Relaxed structures from a DFT study of interstitial Li at the As core of the Lomer edge dislocation in GaAs (F-43m)

They can include metastable forms and reference structures, such as a clean host or a free molecule. Learned potentials proposed many of the starting structures, and made any amorphous part.

The defect in the dipole's cell (As280Ga280Li, net moment 0.2 μB), relaxed in r2SCAN:
561
Lattice="19.9079 -20.1493 -2.0116 19.9108 20.1493 1.9971 0 0 16.0337" pbc="T T T"
Ga 19.973 -17.987 -0.007
As 22.066 -16.555 -0.009
As 18.136 -16.448 0.01
Ga 24.441 -12.285 -0.01
Ga 20.457 -12.237 -0.007
Ga 16.553 -12.141 -0.009
Ga 12.636 -11.977 -0.009
As 26.516 -10.889 -0.011
As 18.538 -10.75 -0.009
As 22.467 -10.805 -0.009
As 10.618 -10.67 -0.005
As 14.643 -10.674 -0.009
Ga 8.624 -6.672 -0.002
Ga 12.602 -6.672 -0.008
Ga 16.507 -6.562 -0.009
Ga 20.379 -6.475 -0.009
Ga 24.391 -6.466 -0.01
Ga 28.469 -6.396 -0.011
Ga 32.566 -6.394 -0.012
As 10.614 -5.364 -0.005
As 6.718 -5.223 -0.002
As 14.509 -5.224 -0.007
As 18.363 -5.036 -0.008
As 22.326 -5.027 -0.009
As 26.362 -4.974 -0.01
As 34.673 -4.979 -0.012
As 30.511 -4.891 -0.012
Ga 31.155 -1.303 -0.012
Ga 9.4 -1.243 -0.005
Ga 11.834 -1.245 -0.003
Ga 5.561 -0.822 -0.002
Ga 15.681 -0.823 -0.006
Ga 1.566 -0.733 -0.002
Ga 19.699 -0.74 -0.007
Ga 23.746 -0.684 -0.008
Li 33.778 -0.74 -0.012
Ga 27.923 -0.634 -0.01
Ga 37.343 -0.606 -0.015
As 19.545 -19.396 1.989
Ga 18.322 -15.063 2.013
Ga 22.27 -15.137 1.997
As 24.357 -13.738 1.995
As 20.352 -13.649 2.003
As 16.479 -13.514 1.997
Ga 18.54 -9.359 1.996
Ga 22.467 -9.363 1.995
Ga 26.504 -9.401 1.995
Ga 10.616 -9.328 1.998
Ga 14.634 -9.33 1.995
As 8.605 -8.014 2.002
As 12.627 -8.013 1.997
As 16.585 -7.93 1.996
As 20.479 -7.898 1.995
As 24.472 -7.928 1.994
As 28.508 -7.89 1.997
Ga 10.611 -4.032 1.999
Ga 6.835 -3.862 2.003
Ga 14.39 -3.863 1.997
Ga 18.166 -3.624 1.995
Ga 22.137 -3.594 1.994
Ga 26.219 -3.516 1.998
Ga 34.788 -3.52 1.999
Ga 30.524 -3.415 2.03
As 8.786 -2.516 1.997
As 12.44 -2.519 2.003
As 5.111 -2.213 2
As 16.115 -2.214 1.998
As 20.052 -2.146 1.996
As 24.058 -2.114 1.992
As 32.751 -2.079 2.02
As 36.966 -2.089 1.965
As 28.224 -2.045 2.015
Ga 8.193 1.907 2
Ga 13.046 1.905 2.001
Ga 4.069 2.102 2.003
Ga 17.18 2.096 1.998
Ga 21.196 2.147 1.996
Ga 25.135 2.204 1.982
Ga 36.022 2.274 1.976
Ga 32.283 2.637 1.959
Ga 28.79 2.71 2.012
As 10.622 3.102 2.001
As 6.254 3.466 2
As 14.993 3.459 2.001
As 19.1 3.582 2
As 23.073 3.64 1.998
As 26.763 3.948 2.002
As 34.295 3.926 1.992
As 30.561 4.264 1.99
Ga 8.606 7.715 2.001
Ga 12.635 7.714 2
Ga 16.707 7.861 2
Ga 20.698 7.899 1.999
Ga 24.592 8.012 1.996
Ga 28.514 8.17 1.993
As 10.619 9.236 2
As 14.63 9.259 2
As 18.685 9.334 2
As 22.605 9.399 1.998
As 26.506 9.472 1.995
Ga 24.631 13.588 1.996
Ga 16.745 13.686 1.999
Ga 20.755 13.679 1.998
As 18.806 15.127 1.997
As 22.774 15.113 1.996
Ga 19.942 -18.002 3.996
As 22.041 -16.565 3.997
As 18.071 -16.503 3.997
Ga 24.438 -12.286 3.999
Ga 20.455 -12.237 4.006
Ga 16.549 -12.138 3.999
Ga 12.635 -11.973 4.004
As 26.515 -10.892 3.999
As 18.537 -10.75 4
As 22.466 -10.805 4.001
As 10.617 -10.668 4.004
As 14.641 -10.671 4.001
Ga 8.625 -6.672 4.006
Ga 12.601 -6.672 4
Ga 16.507 -6.561 3.999
Ga 20.378 -6.474 3.999
Ga 24.386 -6.469 3.999
Ga 28.461 -6.406 4.012
Ga 32.575 -6.394 4.004
As 10.614 -5.363 4.004
As 6.719 -5.223 4.006
As 14.509 -5.223 4.002
As 18.363 -5.035 4
As 22.325 -5.026 3.998
As 26.36 -4.982 3.999
As 34.686 -4.987 4
As 30.502 -4.909 4.023
Ga 9.395 -1.242 4.003
Ga 11.829 -1.243 4.005
Ga 5.545 -0.823 4.005
Ga 15.681 -0.823 4.002
Ga 1.527 -0.737 4.003
Ga 19.699 -0.742 4.001
Ga 23.737 -0.697 3.998
Ga 33.2 -0.652 3.979
Ga 37.296 -0.689 3.981
Ga 27.817 -0.624 3.998
As 7.746 0.524 4.002
As 13.484 0.522 4.006
As 3.672 0.696 4.004
As 17.559 0.693 4.003
As 21.592 0.747 4
As 25.625 0.825 3.998
As 35.423 0.846 3.961
As 29.287 1.342 3.995
As 31.775 1.343 3.995
Ga 10.62 4.63 4.005
Ga 6.411 4.909 4.006
Ga 14.83 4.904 4.005
Ga 18.884 5.005 4.003
Ga 22.852 5.054 4.001
Ga 26.677 5.315 4.004
Ga 34.372 5.304 3.986
Ga 30.54 5.573 3.989
As 8.588 6.209 4.005
As 12.654 6.207 4.005
As 16.795 6.405 4.005
As 20.814 6.475 4.003
As 24.662 6.64 4.004
As 28.526 6.834 3.995
As 32.542 6.846 3.997
Ga 10.617 10.74 4.006
Ga 14.639 10.75 4.005
Ga 18.678 10.782 4.003
Ga 22.6 10.793 4.002
Ga 26.509 10.818 4
As 16.671 12.218 4.002
As 24.558 12.218 4
As 12.629 12.261 4.007
As 20.66 12.253 4.001
Ga 22.966 16.527 4.001
Ga 18.981 16.573 3.994
As 21.083 18.008 3.995
As 19.542 -19.399 6.003
Ga 18.292 -15.095 6.003
Ga 22.257 -15.143 6.001
As 20.331 -13.669 6.002
As 24.347 -13.744 6
As 16.478 -13.513 6.004
Ga 18.538 -9.357 6.004
Ga 22.467 -9.36 6.003
Ga 26.501 -9.407 6.006
Ga 10.614 -9.326 6.008
Ga 14.634 -9.326 6.004
As 8.604 -8.012 6.01
As 12.626 -8.012 6.006
As 16.585 -7.927 6.004
As 20.478 -7.897 6.003
As 24.473 -7.928 6.003
As 28.506 -7.898 6.01
Ga 10.611 -4.032 6.008
Ga 6.835 -3.862 6.011
Ga 14.39 -3.862 6.005
Ga 18.168 -3.624 6.004
Ga 22.141 -3.595 6.003
Ga 26.232 -3.523 6.001
Ga 34.82 -3.524 5.999
Ga 30.53 -3.38 6
As 8.786 -2.516 6.006
As 12.439 -2.517 6.011
As 5.11 -2.214 6.009
As 16.116 -2.214 6.006
As 20.056 -2.146 6.005
As 24.067 -2.117 6.003
As 36.977 -2.11 5.992
As 28.23 -2.025 6.002
As 32.821 -2.028 6.005
Ga 8.182 1.905 6.008
Ga 13.045 1.905 6.009
Ga 4.05 2.097 6.009
Ga 17.181 2.095 6.007
Ga 21.197 2.145 6.005
Ga 25.134 2.207 6.003
Ga 35.918 2.202 5.98
Ga 28.798 2.68 5.998
Ga 32.265 2.68 5.996
As 10.617 3.1 6.008
As 6.241 3.462 6.007
As 14.993 3.458 6.009
As 19.101 3.58 6.007
As 23.073 3.64 6.006
As 26.775 3.936 6.003
As 34.285 3.939 5.997
As 30.531 4.279 5.998
Ga 8.604 7.713 6.01
Ga 12.635 7.712 6.009
Ga 16.708 7.86 6.009
Ga 20.698 7.899 6.007
Ga 24.591 8.014 6.007
Ga 28.515 8.17 5.999
As 10.619 9.233 6.01
As 14.631 9.257 6.009
As 18.685 9.334 6.007
As 22.604 9.4 6.007
As 26.506 9.472 6.003
Ga 24.632 13.587 6.005
Ga 16.756 13.678 6.009
Ga 20.756 13.681 6.003
As 18.808 15.132 6
As 22.775 15.113 6.005
Ga 19.942 -18.002 8.011
As 22.041 -16.565 8.006
As 18.071 -16.503 8.008
Ga 24.435 -12.291 8.003
Ga 20.454 -12.238 7.998
Ga 16.549 -12.139 8.009
Ga 12.635 -11.973 8.009
As 26.511 -10.899 8.004
As 18.536 -10.751 8.007
As 22.464 -10.807 8.002
As 10.617 -10.668 8.011
As 14.641 -10.671 8.007
Ga 8.625 -6.672 8.015
Ga 12.602 -6.672 8.01
Ga 16.507 -6.561 8.009
Ga 20.379 -6.475 8.007
Ga 24.389 -6.469 8.007
Ga 28.471 -6.39 8.005
Ga 32.582 -6.388 8.005
As 10.614 -5.363 8.013
As 6.719 -5.223 8.015
As 14.509 -5.223 8.011
As 18.364 -5.035 8.009
As 22.327 -5.026 8.008
As 26.364 -4.977 8.007
As 34.689 -4.98 8.005
As 30.524 -4.868 8.005
Ga 9.394 -1.241 8.012
Ga 11.829 -1.242 8.014
Ga 5.542 -0.823 8.014
Ga 15.682 -0.823 8.011
Ga 1.525 -0.74 8.015
Ga 19.7 -0.742 8.01
Ga 23.74 -0.699 8.008
Ga 37.306 -0.697 8.002
Ga 27.83 -0.624 8.007
Ga 33.227 -0.626 8.003
As 7.744 0.523 8.011
As 13.484 0.522 8.014
As 3.668 0.695 8.014
As 17.56 0.692 8.011
As 21.594 0.746 8.01
As 25.63 0.82 8.009
As 35.421 0.829 8.001
As 29.287 1.346 8.006
As 31.775 1.348 8.005
Ga 10.618 4.627 8.012
Ga 6.404 4.905 8.012
Ga 14.83 4.903 8.013
Ga 18.885 5.004 8.011
Ga 22.852 5.054 8.01
Ga 26.683 5.307 8.007
Ga 34.376 5.306 8.003
Ga 30.531 5.576 8.005
As 8.584 6.205 8.012
As 12.653 6.204 8.012
As 16.796 6.403 8.013
As 20.814 6.475 8.011
As 24.667 6.634 8.009
As 28.521 6.839 8.006
As 32.538 6.841 8.003
Ga 10.619 10.736 8.015
Ga 14.642 10.746 8.015
Ga 18.682 10.779 8.013
Ga 22.599 10.796 8.009
Ga 26.51 10.818 8.009
As 16.675 12.214 8.013
As 24.559 12.217 8.009
As 12.632 12.258 8.017
As 20.66 12.255 8.009
Ga 22.967 16.527 8.008
Ga 18.994 16.56 8.007
As 21.082 18.006 8.006
As 19.545 -19.396 10.018
Ga 18.321 -15.063 9.993
Ga 22.268 -15.138 10.007
As 20.352 -13.65 10.001
As 24.355 -13.74 10.008
As 16.478 -13.514 10.011
Ga 18.54 -9.359 10.011
Ga 22.465 -9.365 10.007
Ga 26.501 -9.408 10.004
Ga 10.616 -9.328 10.017
Ga 14.634 -9.33 10.013
As 8.605 -8.014 10.019
As 12.627 -8.013 10.014
As 16.585 -7.93 10.012
As 20.479 -7.898 10.011
As 24.471 -7.931 10.008
As 28.506 -7.899 10
Ga 10.611 -4.032 10.017
Ga 6.835 -3.862 10.02
Ga 14.39 -3.862 10.014
Ga 18.169 -3.624 10.013
Ga 22.141 -3.596 10.013
Ga 26.232 -3.524 10.012
Ga 34.82 -3.523 10.01
Ga 30.53 -3.38 10.01
As 8.786 -2.516 10.015
As 12.439 -2.517 10.019
As 5.11 -2.214 10.019
As 16.116 -2.214 10.015
As 20.056 -2.146 10.014
As 24.067 -2.117 10.013
As 36.978 -2.11 10.012
As 28.23 -2.025 10.011
As 32.822 -2.027 10.002
Ga 8.182 1.905 10.016
Ga 13.045 1.905 10.017
Ga 4.05 2.097 10.019
Ga 17.181 2.095 10.015
Ga 21.197 2.145 10.014
Ga 25.134 2.207 10.014
Ga 35.918 2.202 10.022
Ga 28.798 2.68 10.014
Ga 32.265 2.68 10.013
As 10.617 3.099 10.017
As 6.241 3.462 10.016
As 14.993 3.458 10.018
As 19.101 3.58 10.016
As 23.072 3.64 10.014
As 26.775 3.936 10.011
As 34.284 3.939 10.009
As 30.531 4.279 10.011
Ga 8.604 7.709 10.016
Ga 12.636 7.71 10.017
Ga 16.71 7.857 10.017
Ga 20.7 7.897 10.016
Ga 24.591 8.015 10.011
Ga 28.514 8.17 10.013
As 10.619 9.229 10.016
As 14.633 9.253 10.016
As 18.687 9.331 10.016
As 22.604 9.401 10.013
As 26.506 9.472 10.013
Ga 24.632 13.588 10.013
Ga 16.757 13.678 10.016
Ga 20.759 13.678 10.015
As 18.812 15.128 10.014
As 22.775 15.114 10.013
Ga 19.973 -17.987 12.014
As 22.066 -16.556 12.012
As 18.136 -16.449 11.996
Ga 24.44 -12.286 12.012
Ga 20.457 -12.237 12.012
Ga 16.552 -12.141 12.017
Ga 12.636 -11.977 12.021
As 26.516 -10.891 12.012
As 18.538 -10.751 12.015
As 22.467 -10.805 12.013
As 10.618 -10.67 12.021
As 14.643 -10.674 12.017
Ga 8.625 -6.672 12.023
Ga 12.602 -6.673 12.018
Ga 16.507 -6.562 12.016
Ga 20.378 -6.475 12.016
Ga 24.386 -6.471 12.013
Ga 28.46 -6.407 11.998
Ga 32.575 -6.395 12.006
As 10.615 -5.364 12.021
As 6.719 -5.223 12.023
As 14.51 -5.224 12.018
As 18.363 -5.036 12.017
As 22.325 -5.026 12.017
As 26.359 -4.983 12.014
As 34.686 -4.987 12.009
As 30.501 -4.91 11.986
Ga 9.395 -1.242 12.02
Ga 11.829 -1.242 12.022
Ga 5.545 -0.823 12.024
Ga 15.681 -0.823 12.019
Ga 1.527 -0.737 12.027
Ga 19.699 -0.741 12.018
Ga 23.737 -0.697 12.018
Ga 33.201 -0.651 12.028
Ga 37.297 -0.689 12.024
Ga 27.817 -0.623 12.016
As 7.746 0.524 12.021
As 13.484 0.522 12.023
As 3.672 0.697 12.024
As 17.559 0.693 12.02
As 21.592 0.747 12.019
As 25.625 0.825 12.02
As 35.424 0.845 12.042
As 29.287 1.343 12.017
As 31.775 1.343 12.015
Ga 10.621 4.628 12.02
Ga 6.41 4.907 12.019
Ga 14.831 4.903 12.022
Ga 18.885 5.004 12.02
Ga 22.852 5.054 12.02
Ga 26.677 5.316 12.01
Ga 34.372 5.304 12.019
Ga 30.54 5.573 12.02
As 8.588 6.206 12.02
As 12.654 6.205 12.021
As 16.796 6.404 12.022
As 20.814 6.475 12.021
As 24.662 6.64 12.014
As 28.526 6.834 12.017
As 32.542 6.846 12.01
Ga 10.618 10.736 12.018
Ga 14.642 10.746 12.018
Ga 18.682 10.779 12.02
Ga 22.601 10.794 12.019
Ga 26.509 10.818 12.017
As 16.675 12.214 12.019
As 24.558 12.218 12.017
As 12.632 12.257 12.016
As 20.661 12.254 12.02
Ga 22.967 16.526 12.018
Ga 18.994 16.559 12.021
As 21.082 18.006 12.019
As 19.607 -19.382 14.02
Ga 18.322 -15.064 14.019
Ga 22.273 -15.135 14.019
As 20.354 -13.65 14.019
As 24.359 -13.736 14.018
As 16.48 -13.515 14.021
Ga 18.54 -9.359 14.02
Ga 22.467 -9.363 14.019
Ga 26.504 -9.402 14.017
Ga 10.616 -9.328 14.024
Ga 14.635 -9.33 14.021
As 8.605 -8.014 14.027
As 12.627 -8.014 14.022
As 16.586 -7.93 14.021
As 20.479 -7.898 14.02
As 24.473 -7.928 14.019
As 28.508 -7.89 14.014
Ga 10.61 -4.032 14.025
Ga 6.835 -3.862 14.027
Ga 14.39 -3.863 14.022
Ga 18.166 -3.624 14.021
Ga 22.136 -3.594 14.022
Ga 26.218 -3.517 14.014
Ga 34.788 -3.52 14.011
Ga 30.523 -3.416 13.979
As 8.786 -2.516 14.023
As 12.44 -2.519 14.027
As 5.111 -2.213 14.028
As 16.115 -2.214 14.023
As 20.052 -2.146 14.022
As 24.058 -2.114 14.024
As 32.75 -2.078 13.988
As 36.966 -2.09 14.04
As 28.222 -2.045 13.998
Ga 8.192 1.907 14.024
Ga 13.047 1.905 14.026
Ga 4.069 2.102 14.025
Ga 17.18 2.096 14.024
Ga 21.197 2.147 14.023
Ga 25.135 2.204 14.036
Ga 36.021 2.274 14.026
Ga 32.283 2.638 14.05
Ga 28.79 2.711 14
As 10.622 3.101 14.025
As 6.254 3.465 14.024
As 14.993 3.459 14.027
As 19.1 3.581 14.025
As 23.073 3.64 14.024
As 26.762 3.949 14.012
As 34.295 3.927 14.014
As 30.561 4.265 14.02
Ga 8.605 7.713 14.024
Ga 12.635 7.712 14.025
Ga 16.709 7.86 14.025
Ga 20.698 7.899 14.024
Ga 24.592 8.012 14.022
Ga 28.514 8.17 14.02
As 10.619 9.234 14.024
As 14.631 9.257 14.024
As 18.685 9.333 14.025
As 22.606 9.399 14.023
As 26.506 9.472 14.021
Ga 24.632 13.587 14.022
Ga 16.756 13.677 14.022
Ga 20.756 13.68 14.026
As 18.809 15.131 14.029
As 22.775 15.113 14.022
As 7.757 0.526 16.028
As 13.485 0.522 16.031
As 3.698 0.701 16.031
As 17.559 0.693 16.028
As 21.592 0.747 16.026
As 25.648 0.815 16.026
As 35.558 0.991 16.018
As 31.771 1.25 16.021
As 29.273 1.419 16.022
Ga 10.622 4.63 16.03
Ga 6.414 4.909 16.029
Ga 14.83 4.904 16.03
Ga 18.884 5.005 16.029
Ga 22.852 5.054 16.027
Ga 26.683 5.311 16.024
Ga 34.378 5.296 16.02
Ga 30.536 5.568 16.021
As 8.589 6.209 16.03
As 12.654 6.207 16.03
As 16.795 6.405 16.03
As 20.814 6.476 16.029
As 24.666 6.636 16.026
As 28.527 6.835 16.023
As 32.543 6.838 16.02
Ga 10.617 10.74 16.028
Ga 14.639 10.75 16.028
Ga 18.678 10.782 16.029
Ga 22.6 10.793 16.027
Ga 26.509 10.818 16.025
As 16.671 12.218 16.029
As 24.558 12.218 16.026
As 12.629 12.261 16.026
As 20.661 12.252 16.028
Ga 22.966 16.527 16.026
Ga 18.98 16.572 16.034
As 21.082 18.008 16.029
